Calculations on orthorhombic B7N2P3As2 (Imm2, orthorhombic) with PET-OMat-S (machine-learned potential) (remark: without LO-TO splitting) yield a highest-frequency Γ mode without LO–TO splitting of 882 cm-1.